First-principles data

[PBEsol on HSE06 geometries] monoclinic hafnium(IV) oxide (P21/c), F_O-Y_Hf associate, q = +1, S = 1/2, 3-fold coordinated O site with a mean Hf–O distance of 2.08 Å, approximate C1 symmetry: total spin-up minus spin-down population of the F atoms = 0.00 electrons, total spin-up minus spin-down population of the Hf atoms = -0.04 electrons, total spin-up minus spin-down population of the O atoms = 1.04 electrons, total spin-up minus spin-down population of the Y atoms = 0.00 electrons
[DD-PBE0 on HSE06 geometries] hafnium zirconate (Pc), F_O-Ga_Hf associate, polar orthorhombic polymorph, (001) planes occupied alternately by hafnium and zirconium, net charge +1, electron spin 1/2, at the oxygen position averaging 2.11 Å from 2 Hf and 1 Zr, symmetry close to C1 (remark: a lower, rearranged state exists): total spin-up minus spin-down population of the F atoms = 0.00 electrons, total spin-up minus spin-down population of the Ga atoms = -0.01 electrons, total spin-up minus spin-down population of the Hf atoms = -0.01 electrons, total spin-up minus spin-down population of the O atoms = 1.03 electrons, total spin-up minus spin-down population of the Zr atoms = -0.02 electrons
[r²SCAN on HSE06 geometries] wurtzite GaN (P63mc), F on N's site next to Li on Ga's site, charge +1, spin 1/2, about Cs symmetry: total spin-up minus spin-down population of the F atoms = 0.00 electrons, total spin-up minus spin-down population of the Ga atoms = -0.03 electrons, total spin-up minus spin-down population of the Li atoms = 0.02 electrons, total spin-up minus spin-down population of the N atoms = 1.00 electrons
[PBEsol on HSE06 geometries] zircon-type hafnium(IV) silicate, F_O-H_i associate, spin-1/2 center with charge +1 and roughly C1 symmetry (remark: this charge is never the stable one): total spin-up minus spin-down population of the F atoms = 0.06 electrons, total spin-up minus spin-down population of the H atoms = 0.58 electrons, total spin-up minus spin-down population of the Hf atoms = 0.02 electrons, total spin-up minus spin-down population of the O atoms = 0.32 electrons, total spin-up minus spin-down population of the Si atoms = 0.02 electrons
[r²SCAN on HSE06 geometries] A-type lanthanum sesquioxide, F_O-Zr_La associate, q = -1, S = 1/2, 6-fold coordinated O site with a mean La–O distance of 2.73 Å, approximate C1 symmetry (remark: the cell is far too small for this state): total spin-up minus spin-down population of the F atoms = 0.00 electrons, total spin-up minus spin-down population of the La atoms = 0.56 electrons, total spin-up minus spin-down population of the O atoms = 0.43 electrons, total spin-up minus spin-down population of the Zr atoms = 0.01 electrons
[DD-PBE0 on HSE06 geometries] cubic diindium trioxide, Mo_In-F_i associate, q = +1, S = 1/2, 6-fold coordinated In site with a mean O–In distance of 2.19 Å, approximate C1 symmetry: total spin-up minus spin-down population of the F atoms = 0.02 electrons, total spin-up minus spin-down population of the In atoms = 0.03 electrons, total spin-up minus spin-down population of the Mo atoms = 0.83 electrons, total spin-up minus spin-down population of the O atoms = 0.12 electrons
[PBEsol on HSE06 geometries] zinc blende SiGe, F_i-O_i associate, chemically ordered alloy, defect charge 0, total spin 1/2, approximate point group Cs (remark: this charge is never the stable one; sensitive to the k-mesh): total spin-up minus spin-down population of the F atoms = 0.01 electrons, total spin-up minus spin-down population of the Ge atoms = 0.56 electrons, total spin-up minus spin-down population of the O atoms = 0.03 electrons, total spin-up minus spin-down population of the Si atoms = 0.40 electrons